According to vdW-DF2, Pt8Ni2ZnHg (space group I4/mmm) has an E_form of -0.05 eV per atom.